Calculated properties

We ran r2SCAN+U on Ba2LuUO6 in Fm-3m and found that its ⟨q_Bader⟩(Ba) is 1.59 e, its ⟨q_Bader⟩(Lu) is 2.18 e, its ⟨q_Bader⟩(U) is 2.76 e and its ⟨q_Bader⟩(O) is -1.35 e. We ran DFT-r2SCAN on Hf4AuC2Sb in P-6m2 and found that its ⟨q_Bader⟩(Hf) is 1.74 e, its ⟨q_Bader⟩(Au) is -1.41 e, its ⟨q_Bader⟩(C) is -2.26 e and its ⟨q_Bader⟩(Sb) is -1.04 e. We ran r2SCAN+rVV10 on Sr2Pd in C2/m and found that its ⟨q_Bader⟩(Sr) is 0.94 e and its ⟨q_Bader⟩(Pd) is -1.88 e. When Ni2PtSi in I4/mcm is calculated with DFT-r2SCAN, the ⟨q_Bader⟩(Ni) is 0.00 e, the ⟨q_Bader⟩(Pt) is -0.96 e and the ⟨q_Bader⟩(Si) is 0.97 e. We ran r2SCAN+rVV10 on Mg2TeS in P3m1 and found that its ⟨q_Bader⟩(Mg) is 1.65 e, its ⟨q_Bader⟩(Te) is -1.60 e and its ⟨q_Bader⟩(S) is -1.69 e. When bilayer lanthanum nickelate in Cmcm is calculated with r2SCAN+U, the ⟨q_Bader⟩(La) is 2.12 e, the ⟨q_Bader⟩(Ni) is 1.37 e and the ⟨q_Bader⟩(O) is -1.30 e. When K3NaBr4 in Cmmm is calculated with r2SCAN+rVV10, the ⟨q_Bader⟩(K) is 0.83 e, the ⟨q_Bader⟩(Na) is 0.89 e and the ⟨q_Bader⟩(Br) is -0.85 e. When Fe5Co2 in R-3m is calculated with DFT-r2SCAN, the ⟨q_Bader⟩(Fe) is 0.11 e and the ⟨q_Bader⟩(Co) is -0.27 e. When FeNi6Zn2 in P-62m is calculated with DFT-r2SCAN, the ⟨q_Bader⟩(Fe) is 0.40 e, the ⟨q_Bader⟩(Ni) is -0.14 e and the ⟨q_Bader⟩(Zn) is 0.21 e. When CaFe3F9 in P21/m is calculated with r2SCAN+U, the ⟨q_Bader⟩(Ca) is 1.71 e, the ⟨q_Bader⟩(Fe) is 1.79 e and the ⟨q_Bader⟩(F) is -0.79 e. When RbPdTe in C2/m is calculated with r2SCAN+rVV10, the ⟨q_Bader⟩(Rb) is 0.78 e, the ⟨q_Bader⟩(Pd) is -0.29 e and the ⟨q_Bader⟩(Te) is -0.48 e. We ran DFT-r2SCAN on WRuB4 in P-6m2 and found that its ⟨q_Bader⟩(W) is 0.97 e, its ⟨q_Bader⟩(Ru) is 0.20 e and its ⟨q_Bader⟩(B) is -0.29 e. We ran DFT-r2SCAN on BiRe3O12 in R3c and found that its ⟨q_Bader⟩(Bi) is 2.21 e, its ⟨q_Bader⟩(Re) is 2.94 e and its ⟨q_Bader⟩(O) is -0.92 e. When Y3CuGeS7 in P63 is calculated with DFT-r2SCAN, the ⟨q_Bader⟩(Y) is 2.05 e, the ⟨q_Bader⟩(Cu) is 0.38 e, the ⟨q_Bader⟩(Ge) is 1.44 e and the ⟨q_Bader⟩(S) is -1.14 e. We ran DFT-r2SCAN on V6MoRh in Cmmm and found that its ⟨q_Bader⟩(V) is 0.44 e, its ⟨q_Bader⟩(Mo) is -0.84 e and its ⟨q_Bader⟩(Rh) is -1.78 e. When Y4AlN3 in P63/mmc is calculated with DFT-r2SCAN, the ⟨q_Bader⟩(Y) is 1.81 e, the ⟨q_Bader⟩(Al) is -1.26 e and the ⟨q_Bader⟩(N) is -1.99 e. When BaCu3Rh4O12 in Im-3 is calculated with r2SCAN+U, the ⟨q_Bader⟩(Ba) is 1.55 e, the ⟨q_Bader⟩(Cu) is 1.22 e, the ⟨q_Bader⟩(Rh) is 1.61 e and the ⟨q_Bader⟩(O) is -0.97 e. We ran DFT-r2SCAN on Li4SeO5 in C2/c and found that its ⟨q_Bader⟩(Li) is 0.90 e, its ⟨q_Bader⟩(Se) is 2.91 e and its ⟨q_Bader⟩(O) is -1.30 e. When YAu2Al3 in P6/mmm is calculated with DFT-r2SCAN, the ⟨q_Bader⟩(Y) is 1.74 e, the ⟨q_Bader⟩(Au) is -2.58 e and the ⟨q_Bader⟩(Al) is 1.14 e. We ran DFT-r2SCAN on Y4PNSe2 in P2/m and found that its ⟨q_Bader⟩(Y) is 1.78 e, its ⟨q_Bader⟩(P) is -2.08 e, its ⟨q_Bader⟩(N) is -2.06 e and its ⟨q_Bader⟩(Se) is -1.49 e. When Sc3NiGa3Sn2 in P-62m is calculated with DFT-r2SCAN, the ⟨q_Bader⟩(Sc) is 1.48 e, the ⟨q_Bader⟩(Ni) is -0.95 e, the ⟨q_Bader⟩(Ga) is -0.28 e and the ⟨q_Bader⟩(Sn) is -1.34 e. We ran DFT-r2SCAN on Ta4InSnC2 in P-6m2 and found that its ⟨q_Bader⟩(Ta) is 1.31 e, its ⟨q_Bader⟩(In) is -0.52 e, its ⟨q_Bader⟩(Sn) is -0.66 e and its ⟨q_Bader⟩(C) is -2.03 e. When Ti2FeCo in P4/mmm is calculated with DFT-r2SCAN, the ⟨q_Bader⟩(Ti) is 1.28 e, the ⟨q_Bader⟩(Fe) is -1.24 e and the ⟨q_Bader⟩(Co) is -1.32 e. We ran r2SCAN+rVV10 on YAuS2 in P63/mmc and found that its ⟨q_Bader⟩(Y) is 2.05 e, its ⟨q_Bader⟩(Au) is 0.17 e and its ⟨q_Bader⟩(S) is -1.11 e.